DFT results

formula & symmetry & system & experiment & functional & remark & result \\
\hline
Cu1 Pd2 Sc3 & P-3m1, No. 164 & - & - & r²SCAN & - & average volume per atom 17.6 A^3/atom \\
CHI3 & P6_3, No. 173 & external pressure of 3 GPa & - & PET-OMat-S+D3(BJ) (machine-learned potential) & - & average volume per atom 24.1 A^3/atom \\
Ba1 K1 Sb1 & F-43m, No. 216 & - & - & LAK & doubtful & directionally averaged hole effective mass (harmonic mean) 1.213 mₑ \\
Zn2SbFe3O8 & R-3m & - & - & GGA-PBEsol & - & magnetic moment 0.93 Bohr magnetons per atom \\
Al1 Ca2 Nb1 O6 & Fm-3m, No. 225 & - & - & r²SCAN & - & bulk elastic modulus 192 GPa \\
C7H5P & Pc, No. 7 & +1% axial strain in the [010] direction & - & HSE06+D3 & doubtful: the cell may not be fully relaxed & computed minimum direct energy gap 4.175 eV; directionally averaged hole effective mass (harmonic mean) 2.623 mₑ; energy relative to the unstrained structure -0.045 meV/atom; uniaxial stress σ (positive in tension) 0.110 GPa \\
Pb3Mg2Se5 & R-3m & on the lattice of Pb3Cd2Se5 & - & GGA-PBEsol & - & directionally averaged hole effective mass (harmonic mean) 0.161 mₑ \\
Cd6 W1 & Fm-3m, No. 225 & - & - & GGA-PBEsol & - & average volume per atom 20.9 A^3/atom \\
Fe1 Ru2 Ti3 & P4/mmm, No. 123 & - & - & OFR2 & doubtful: it includes the strain energy of another functional's geometry & formation enthalpy -0.65 eV atom⁻¹ \\
Co1 In1 Ni4 & Pm, No. 6 & - & - & HSE & - & magnetic moment 0.79 Bohr magnetons per atom \\
TiPt2S5Se & Cm & -0.75% uniaxial strain along [100] & - & rev-vdW-DF2 & - & average volume per atom 19.1 A^3/atom \\
Mo3 V2 & R-3m, No. 166 & - & - & MACE-MPA-0 (machine-learned potential) & without LO-TO splitting & ω_max(Γ) 259 cm⁻¹ \\
Ag1 Sn2 Te3 & Immm, No. 71 & - & - & GGA-PBEsol & - & computed band gap E_g 0.00 eV \\
Lu3InC & Pm-3m & - & - & DFT-LDA & - & formation enthalpy -0.61 eV atom⁻¹ \\
Hf2 O8 Ti1 V1 & C222, No. 21 & - & - & r²SCAN & - & magnetic moment 0.08 Bohr magnetons per atom \\
C2 N2 Nb3 Ru1 & P3m1, No. 156 & - & - & DFT-LDA & - & density of electronic states g(E) within roughly 0.2 eV on either side of the Fermi level 0.449 states/eV per atom \\
cubic GeTe & Fm-3m & - & a = 6.01 Å (β, rock-salt, high-temperature phase, stable above 630-700 K), density 6.19 g/cm³ (β, cubic) & r²SCAN & - & lattice constant a 5.977 Å; crystallographic density D_x 6.229 g/cc; mean nearest-neighbour (NN) spacing 2.988 Å; shortest Ge–X distance (X in the first shell) 2.988 Å; maximum distance from Ge to its first-shell neighbors 2.988 Å \\
chalcopyrite CuGaS2 & - & -3% axial strain in the [110] direction & unstrained CuGaS2 (chalcopyrite, I-42d): band gap 2.4 eV (300 K) & HSE & - & computed minimum direct energy gap 2.260 eV; energy relative to the unstrained structure 5.655 meV/atom; uniaxial stress σ (positive in tension) -3.050 GPa \\
In1 Si1 Zr6 & P-6m2, No. 187 & - & - & vdW-DF3-opt2 & doubtful: it includes the strain energy of another functional's geometry & formation enthalpy -0.30 eV atom⁻¹ \\
Ti2Cu3Ga & Cmmm & - & - & GGA-PBEsol & - & average volume per atom 13.6 A^3/atom \\
TiPd2 & I4/mmm & at 5 GPa & - & GGA-PBEsol & - & average volume per atom 14.6 A^3/atom \\
Ga1 Li1 Se2 & P-4m2, No. 115 & - & - & GGA-PBEsol & doubtful & directionally averaged hole effective mass (harmonic mean) 0.438 mₑ \\
Co1 Mg1 O6 Sn2 & R3, No. 146 & - & - & GGA-PBEsol & - & highest spin moment of any atom 2.524 Bohr magnetons \\
Si1 Sn1 & I-4, No. 82 & - & - & PET-OMAD-S (machine-learned potential) & - & c44 35.27 GPa; Poisson's ratio (Hill) 0.297; H_V (empirical estimate) 4.125 GPa; polycrystalline longitudinal sound velocity 4.541 km/s; polycrystalline shear wave velocity 2.439 km/s; θ_D from elastic constants 271.8 K \\
Y2PN2 & I4/mmm & - & - & HSE & - & average volume per atom 16.8 A^3/atom \\
Cl6 Hg1 Rb1 Tl1 & P312, No. 149 & - & - & BLYP & - & Hill shear modulus 4.10 GPa; E_Hill 11.11 GPa; c11 25.93 GPa; c12 16.03 GPa; c13 7.96 GPa \\
Ge2 In4 La3 & C2/m, No. 12 & - & - & DFT-LDA & - & formation enthalpy -0.62 eV atom⁻¹ \\
N7 Nb4 Ti3 & R-3m, No. 166 & external pressure of 1.5 GPa & - & r²SCAN & - & volume change -0.480 % \\
Cr1 Rh3 & Pm-3m, No. 221 & parallel magnetic moments & - & r²SCAN & - & density of electronic states g(E) within roughly 0.4 eV on either side of the Fermi level 1.018 states/eV per atom; spin polarization ratio near the Fermi energy 23.98 %; highest spin moment of any atom 2.696 Bohr magnetons \\
C1 N2 V3 W1 & Imm2, No. 44 & biaxial ε_∥ = -1.2%, (010) plane & - & PET-OMAD-S (machine-learned potential) & - & energy relative to the unstrained structure 6.022 meV/atom; direction-averaged in-plane stress σ_ip (positive for tension) -8.472 GPa \\
La2Co2Ge & R-3m & - & - & HSE & - & average volume per atom 25.6 A^3/atom \\
Co1 Y2 Zn2 & Immm, No. 71 & external pressure of 15 GPa & - & SevenNet-l3i5 (machine-learned potential) & doubtful: it relaxed to a cell whose proportions differ from the given one's by over 8% & average volume per atom 17.2 A^3/atom \\